Computed values

When the reaction C6H6 → C6H5* + H* (by C-H scission, on the surface's metal atoms) on clean (100) surface of TiN (cell footprint 1.16 nm²) is calculated with RPBE//r²SCAN+rVV10 (remark: not checked against measurements; its electronic state is in doubt), the reaction energy (from the separated reactants to the adsorbed products) is 1.35 eV.
We ran HSE06-D3(BJ)//r²SCAN+rVV10 with a ωB97M-V cluster correction on the etch step I(g) → I (on its neighbour Si), with the surface's Si-Si parted (the first reaction of I• near the Si-Si chain bond of (*Si)(*SiH)2SiI) on (110) surface of silicon with one H atop every top-layer Si atom (simulation cell with a 1.25 nm² cross-section parallel to the surface) (remark: not checked against measurements; without the halogen atom's spin-orbit coupling) and found that its adsorption energy before reaction (negative if bound) is -0.27 eV and its reaction energy (from the separated reactants to the product) is -0.25 eV.
When Ge on N's site in wurtzite AlN [P63mc] (charge 0, spin 1/2, about C1 symmetry, nucleus: Al with 3 N at 1.85 to 1.88 Å and 1 Ge at 2.28 Å, 2.28 Å from the atom with the most spin) is calculated with HSE06 (remark: the isotropic part lacks core polarization), the isotropic ²⁷Al hyperfine coupling a is 106 MHz and the axial ²⁷Al hyperfine coupling b (A∥ = a + 2b) is 18.1 MHz.
We ran r²SCAN+rVV10//rev-vdW-DF2 on cyclo[C(CHCH2)CHCHCHCHCH]* + O* → cyclo[C(CHCH)CHCHCHCHCH]* + OH* on Ru(0001) (remark: the same calculation in rev-vdW-DF2 missed its lab check) and found that its activation barrier from the separately adsorbed reactants is 1.67 eV.
When bulk InAs (F-43m) in which 3.12% of the indium sites are occupied by tin (impurity density 5.6×10²⁰ cm⁻³) (periodically repeated neutral impurity, at the pure host's r2SCAN+rVV10 lattice constants, SOC not included) is calculated with r²SCAN (remark: the same calculation in HSE06 missed its lab check), the rise of the absorption edge (undoped host with as many electrons in rigid bands) is 1.426 eV, the optical effective mass (undoped host with as many electrons in rigid bands) is 0.237 m_e and the unscreened plasma energy (undoped host with as many electrons in rigid bands) is 1.80 eV.
We ran ωB97M-V/C-PCM//B3LYP-D4 on the wet chemical oxidation of the Si-Si bond in silicon (cluster model Si(SiH3)F2-SiH3) by aqueous ClO⁻ (with 3 extra water molecules treated explicitly, 1 mol L⁻¹ etchant, oxidation via a multistep mechanism) (remark: this method missed its lab check; the change with temperature is unreliable; rough, as its top isn't a saddle) and found that its log10 of the Eyring rate per bond in s⁻¹ (80 °C, 1 mol/L of etchant) is 6.2.
When a Hf atom (in H5HfO3Si; bonded to 3 O, and to 2 O of the surface) of the adsorbed product of the step Hf-O-H* + SiH3(NiPr2) → Hf-O-SiH3* + HNiPr2 (earlier: HfCl4 binds at O-H and loses Cl as HCl, then H2O replaces the grafted group's Cl with OH, releasing HCl (three times)) on silanol-terminated SiO2 (α-cristobalite, (101) face) with 4.9 single ≡Si–OH sites per nm² (adsorbed at an areal density of 0.61/nm²) is calculated with r²SCAN ΔSCF on r²SCAN+rVV10 geometries (remark: not checked against measurements; the product may have lower forms; less sure for a transition metal in a compound), the core-level Hf 4f7/2 binding-energy shift (relative to Hf bonded to 4 Cl in gaseous HfCl4) is -1.49 eV, the initial-state part of the Hf 4f7/2 shift (relative to Hf bonded to 4 Cl in gaseous HfCl4) is -1.26 eV and the final-state (screening) part of the Hf 4f7/2 shift (relative to Hf bonded to 4 Cl in gaseous HfCl4) is -0.23 eV.
When the reaction cyclo[C(CHCH2)CCCHCH]* → cyclo[C(CHCH)CCCHCH]* + H* on Si-terminated NiSi2(111) is calculated with harmonic transition-state theory on rev-vdW-DF2 (remark: this method missed its lab check on barriers), the log10 of the forward rate constant in s⁻¹ (200 °C) is 2.1, the log10 of the forward rate constant in s⁻¹ (300 °C) is 4.2, the log10 of the forward rate constant in s⁻¹ (400 °C) is 5.6 and the log10 of the backward rate constant in s⁻¹ (300 °C, per site at unit coverages) is 4.8.
When monoclinic P21/c ZrO2 doped with 37.5% Sn on the cation sites (cell and ions relaxed to zero stress, single Zr20Sn12O64 SQS cell) is calculated with r²SCAN+rVV10 (remark: not checked against measurements; the monoclinic phase is strongly distorted), the shortest edge of the pseudocubic cell is 5.047 Å, the middle edge of the pseudocubic cell is 5.151 Å and the longest edge of the pseudocubic cell is 5.471 Å.
When the gas-phase reaction GeEt4 → GeEt3 + Et is calculated with ωB97M(2)//PBE0-D3(BJ), the bond dissociation enthalpy at 298 K is 327.3 kJ/mol.
When a Mo atom (in ClMoO2; bonded to 2 O and Cl, and to 2 O of the surface) of the adsorbed product of the step O-H* + MoO2Cl2 → O-MoO2Cl* + HCl on amorphous InGaZnO4 with a surface OH density of 6.9 nm⁻² (adsorbed at an areal density of 0.86/nm²) is calculated with r²SCAN on r²SCAN+rVV10 geometries (remark: one small patch, and a learned potential made the glass; the surface is metastable, as it has a lower form; the product may have lower forms; less sure, as electrons probably drifted into a level that the hole pulls down), the Bader charge of Mo (with the core hole, counting its charge) is 2.29 e and the adsorbate's gain of Bader electrons with the core hole (which overstates the charge transfer) is 0.63.
We ran r²SCAN+rVV10 on the reaction Al(CH3)3(g) → Al(CH3)2* + CH3* (dissociative adsorption; Al(CH3)2 goes to the N atom and CH3 to the In atom) at two bonded surface atoms (bare In and bare N) on clean (10-10) face of InN (cell cross-section 1.61 nm² parallel to the surface) (remark: this method missed its lab check on barriers; no saddle was found; the barrier from the intact adsorbed state is unknown) and found that its activation barrier (from the start of the path) is 0.00 eV.
We ran PBEsol on an anatase cell of 8 TiO2 units with 1 of its titanium atoms replaced by hafnium ((001) film coherently strained by 0% in plane, P-42m, crystal frame of undistorted anatase with a ≤ b) (remark: the same calculation in r2SCAN+rVV10 missed its lab check; r2SCAN+rVV10 missed a lab check of how strain shifts anatase's soft mode) and found that its soft-mode frequency along a is 88 cm-1, its soft-mode frequency along b is 88 cm-1, its soft-mode frequency along c is 294 cm-1, its soft-mode share of the ionic permittivity along a is 0.36, its soft-mode share of the ionic permittivity along b is 0.36 and its soft-mode share of the ionic permittivity along c is 0.42.
We ran LAK on r²SCAN geometries on an In atom (neighbours O at 2.05, 2.06, 2.28, 2.34 and 2.55 Å; H at 1.88 Å; nearest metal In at 3.19 Å; 1.8 Å from the defect) at an O vacancy holding two H (charge +2; as one H on metal and a hydroxyl; the missing O was bonded to 3 In; nearest metals In at 1.8 Å, In at 2.2 Å, In at 2.3 Å, In at 3.7 Å and In at 3.7 Å) in a-InGaO (In:Ga = 3:1) (remark: such values missed their lab check, which had only other elements; a learned potential made the glass) and found that its quadrupole coupling C_Q of ¹¹⁵In is -313 MHz and its field-gradient asymmetry η is 0.84.
When chd adsorbed on Ru/Si-terminated CsCl-type RuSi(110) (chd: 1,3-cyclohexadiene) is calculated with rev-vdW-DF2, the zero-point energy change on adsorption is 0.04 eV, the net Bader charge on the adsorbate is -0.20 e, the work function change on adsorption (one adsorbate per 0.97 nm²) is -0.95 eV and the highest harmonic wavenumber of the adsorbate is 3063 cm-1.
We ran HSE06 (partly with r²SCAN force constants) + Boltzmann transport (3- and 4-phonon scattering) on rutile stannic oxide [P4_2/mnm] (directionally averaged) (remark: not checked against measurements) and found that its lattice thermal conductivity at 300 K (isotopically pure) is 50.3 W/(m K).